GGA-PBEsol predicts that CsRb2I3 (cesium rubidium iodide) (P-3m1) has a CBM effective mass of 0.33 m0.
GGA-PBEsol predicts that CsNa2LaCl6 (cesium sodium lanthanum chloride) (R3) (remark: doubtful) has a CBM effective mass of 8.05 m0.
r²SCAN gives Li2CdGeS2Te2 (Fmm2) a CBM effective mass of 0.31 m0.
AM05 gives Ba3WO6 (C2/m) a CBM effective mass of 0.74 m0.
LAK gives MgScNS (P4/mmm) a CBM effective mass of 0.41 m0.
HSE gives Ba2AlTaO6 (barium aluminum tantalum oxide) (Fm-3m) a CBM effective mass of 0.83 m0.
MVS predicts that Cs2LiSb (F-43m) (remark: doubtful) has a CBM effective mass of 0.41 m0.
r²SCAN+rVV10 gives GeSi13 (R3m) a CBM effective mass of 0.26 m0.
WC gives rock-salt CsF (Fm-3m) a CBM effective mass of 0.40 m0.
TM predicts that MgZrIrIn intermetallic (F-43m) has a CBM effective mass of 1.06 m0.
GGA-PBEsol predicts that SrHfV2O8 (strontium hafnium vanadium oxide) (C2/m) has a CBM effective mass of 1.11 m0.
r²SCAN+D3(BJ) predicts that SrCaBi4O8 (Cm) has a CBM effective mass of 0.46 m0.
LDA predicts that NaLiSe (sodium lithium selenide) (P4/nmm) has a CBM effective mass of 0.23 m0.
r²SCAN gives ZnLa2SiO6 (R-3) a CBM effective mass of 1.28 m0.
GGA-PBEsol gives Ba3S2Se (P-3m1) a CBM effective mass of 0.41 m0.
GGA-PBEsol gives Ba2LiO2Br (R-3m) a CBM effective mass of 0.45 m0.
r²SCAN+D3(BJ) gives MgGa2Se4 (magnesium gallium selenide) (R-3m) a CBM effective mass of 0.14 m0.
GGA-PBEsol gives KMg2InSe2S2 (Fmm2) a CBM effective mass of 0.22 m0.
PBEsol+D3(BJ) gives CsNaHgSe2 (cesium sodium mercury selenide) (I-4m2) a CBM effective mass of 0.11 m0.
r²SCAN predicts that Pb2InO3F (P4/nmm) has a CBM effective mass of 0.53 m0.
mTASK predicts that Mg2CdZn3S6 (P3m1) has a CBM effective mass of 0.28 m0.
LDA gives NaSr2LaTe4 (sodium strontium lanthanum telluride) (P2/m) a CBM effective mass of 0.37 m0.
r²SCAN+D3(BJ) predicts that PbMnBr2I2 (C2/m) (remark: doubtful) has a CBM effective mass of 1.34 m0.
vdW-DF2 gives HgPb2I2Cl2 (Cm) a CBM effective mass of 0.33 m0.
HSE predicts that BeZnSi2P4 (I-4) has a CBM effective mass of 0.38 m0.
r²SCAN+SOC predicts that Cs2GeF4Br2 (I4/mmm) has a CBM effective mass of 0.65 m0.
mBJ predicts that SrPtWO6 (P312) (remark: doubtful) has a CBM effective mass of 3.25 m0.
HSE predicts that CaNb2O6 (C2/m) has a CBM effective mass of 1.16 m0.
rMGGAC gives SrMgTe2 (strontium magnesium telluride) (R-3m) a CBM effective mass of 0.39 m0.
r²SCAN+rVV10 predicts that Ba2Ag5LaSe5S (Cm) has a CBM effective mass of 0.63 m0.
LDA predicts that Ca2CdAsSb (Cmc21) (remark: doubtful) has a CBM effective mass of 0.14 m0.
r²SCAN+rVV10 gives BaZnH2O2At2 (Cm) a CBM effective mass of 0.29 m0.